Computed values

[HSE06] Sr2AlSbSe5 (Cmc21): computed energy band gap = 1.9 eV
[r2SCAN+U] SrFeTeO6 (C2): VBM offset between the two spin channels = 0.89 eV, absolute difference between majority- and minority-spin CBM energies = 1.25 eV
[r2SCAN] BaIr3Ga2 (P6/mmm): worst-axis resistivity scaling figure of merit ρ0 × λ = 19.4 ×10⁻¹⁶ Ω m²
[r2SCAN+rVV10 shifted to the HSE06 gap] Ba2NpCl8 (C2/m): photon energy hν at the 1 per micron onset of direct absorption = 2.87 eV, computed optical absorption onset relative to Eg = 0.11 eV, photon energy hν at the 10 per micron onset of direct absorption = 3.77 eV, absorption coefficient at 589 nm from direct transitions = 0.00 per μm, ideal solar cell efficiency for a 0.5 μm thick absorber with direct absorption only = 5.7 %
[r2SCAN] WAs2 (Cmc21): bare plasma frequency ωpl = 2.13 eV, root-mean-square Fermi velocity = 4.11 ×10⁵ m/s, ρλ = 50.0 ×10⁻¹⁶ Ω m², lowest Drude plasma frequency = 1.74 eV, max. plasma freq. = 2.30 eV, resistivity–mean free path product along the best axis = 39.1 ×10⁻¹⁶ Ω m²
[r2SCAN] MgHf3N4 (Pm-3m): ε″ (interband, 0.5 eV) = 1.1, ε″ (interband, 0.75 eV) = 0.41, ε″ (interband, 1 eV) = 0.27, ε″ (interband, 1.25 eV) = 0.23, ε″ (interband, 1.5 eV) = 0.24, ε″ (interband, 2 eV) = 2.9
[r2SCAN] Ca3Ge (P21/m): volume per atom = 33 Å3/atom
[r2SCAN] Ti5Al11 (P4mm): distance between the nearest titanium and aluminum atoms = 2.74 Å, shortest Al–Al distance = 2.76 Å
[r2SCAN+U] CuSbBO5 (C2/c): average Cu Bader charge = 1.25 e, average Sb Bader charge = 3.16 e, average B Bader charge = 2.44 e, average O Bader charge = -1.37 e
[r2SCAN] BaRh4B4 (P42/n): average Ba Bader charge = 1.27 e, average Rh Bader charge = -0.29 e, average B Bader charge = -0.03 e
[r2SCAN+rVV10] La2TeI2 (R-3m): 11 component of the elastic stiffness tensor in Voigt notation = 38.3 GPa, 12 component of the elastic stiffness tensor in Voigt notation = 16.9 GPa, 13 component of the elastic stiffness tensor in Voigt notation = 15.8 GPa, 33 component of the elastic stiffness tensor in Voigt notation = 29.5 GPa, 44 component of the elastic stiffness tensor in Voigt notation = 9.7 GPa, 14 component of the elastic stiffness tensor in Voigt notation = -5.2 GPa
[r2SCAN] Er2Ru3Ge5 (Ibam): 11 component of the elastic stiffness tensor in Voigt notation = 270 GPa, 12 component of the elastic stiffness tensor in Voigt notation = 102 GPa, 13 component of the elastic stiffness tensor in Voigt notation = 85.1 GPa, 22 component of the elastic stiffness tensor in Voigt notation = 275 GPa, 23 component of the elastic stiffness tensor in Voigt notation = 104 GPa, 33 component of the elastic stiffness tensor in Voigt notation = 243 GPa
[r2SCAN] Cu5Sn (C2/m): average Cu Bader charge = -0.05 e, average Sn Bader charge = 0.26 e
[r2SCAN] NbRh (Pmma): abs. cross section per particle volume (small sphere in water, 400–700 nm) = 10 μm²/μm³, abs. cross section per particle volume (small sphere in water, 700–1350 nm) = 4.0 μm²/μm³
[r2SCAN+rVV10] BaIn2Bi (Cmcm): Ba 5d PDOS at EF (states/eV/Ba atom) = 0.27, In 5s PDOS at EF (states/eV/In atom) = 0.087, In 5p PDOS at EF (states/eV/In atom) = 0.29, Bi 6s PDOS at EF (states/eV/Bi atom) = 0.057, Bi 6p PDOS at EF (states/eV/Bi atom) = 0.40
[HSE06] La2CoRuO8 (P-1): computed smallest valence-to-conduction band separation at the same k-point = 1.17 eV
[HSE06] Y3In3PaSe8 (R-3m): computed smallest valence-to-conduction band separation at the same k-point = 1.41 eV
[r2SCAN+rVV10 shifted to the HSE06 gap] Na6Si2Se7 (C2/c): photon energy hν at the 1 per micron onset of direct absorption = 3.61 eV, computed optical absorption onset relative to Eg = 0.29 eV, photon energy hν at the 10 per micron onset of direct absorption = 4.02 eV, absorption coefficient at 589 nm from direct transitions = 0.00 per μm, ideal solar cell efficiency for a 0.5 μm thick absorber with direct absorption only = 1.0 %
[r2SCAN] K3ReO2(CN)4 (P-1): energy separation ΔE to the next valence band = 1.10 eV
[r2SCAN+U] NaYNiWO6 (P21): number of electrons in occupied 2p states per O atom = 5.0, oxygen 2p band centre (filled states only, valence band top at zero) = -2.54 eV
[r2SCAN] BaAg2Ga6 (Immm): CIELAB lightness L* = 82, CIELAB a* (+ red, − green) = -1, CIELAB b* = 1, C* value in CIELAB color space = 1
[r2SCAN] TiO2 (C2/m): number of electrons in occupied 3d states per Ti atom = 1.9, titanium 3d band centre (filled states only, valence band top at zero) = -3.42 eV, number of electrons in occupied 2p states per O atom = 4.9, oxygen 2p band centre (filled states only, valence band top at zero) = -2.55 eV
[r2SCAN+U] rhodochrosite (MnCO3) (R-3c): largest local spin moment inside an integration sphere = 4.31 Bohr magnetons, splitting between spin-up and spin-down bands averaged over the top 1 eV of filled states = 0.014 eV, mean spin-splitting energy over the first 1 eV of the unoccupied bands = 0.015 eV, energy by which the best altermagnetic configuration is favored over the best non-altermagnetic one = 3.5 meV per magnetic atom [expt.: ordered moment 5 μB (calcite, for Mn)]
[r2SCAN] Sc2RhPtIn4 (Amm2): DOS at the Fermi level (SOC included) = 0.52 per eV per atom
[r2SCAN] Hf2MoGa (P4/mmm): Hf 5d PDOS at EF (states/eV/Hf atom) = 0.46, Mo 4d PDOS at EF (states/eV/Mo atom) = 0.43, Ga 4s PDOS at EF (states/eV/Ga atom) = 0.014, Ga 4p PDOS at EF (states/eV/Ga atom) = 0.21
[r2SCAN] Hf4AuSi4 (C2/m): DOS at the Fermi level (SOC included) = 0.38 per eV per atom
[r2SCAN] Mg2RhAu (Fm-3m): 450 nm reflectance = 53 %, 550 nm reflectance = 47 %, 633 nm reflectance = 62 %, 650 nm reflectance = 64 %
[r2SCAN] LiNbPt6 (P4/mmm): abs. cross section per particle volume (small sphere in water, 400–700 nm) = 8.0 μm²/μm³, abs. cross section per particle volume (small sphere in water, 700–1350 nm) = 2.9 μm²/μm³
[r2SCAN+U] CsCeIn2I6 (R3): VB effective density of states at room temperature = 1.3e+19 cm^-3, splitting between the top valence band and the next same-spin band = 0.55 eV, absolute VBM↑–VBM↓ separation = 0.01 eV
[r2SCAN+rVV10] RhTe6Cl3 (R-3c): volume per atom = 29 Å3/atom
[r2SCAN] TiIrBi (F-43m): CBM effective mass = 0.30 m₀
[r2SCAN] CaCuAl (Pbcm) (remark: metallic, and in good metals electrons carry most of the heat): Pugh ratio (K/G) = 2.03, longitudinal wave speed cL = 5.27 km s⁻¹, transverse speed of sound = 2.87 km s⁻¹, mean acoustic wave velocity = 3.20 km s⁻¹, θ_Debye = 352 K, lower limit of lattice thermal conductivity = 0.83 W/(m·K)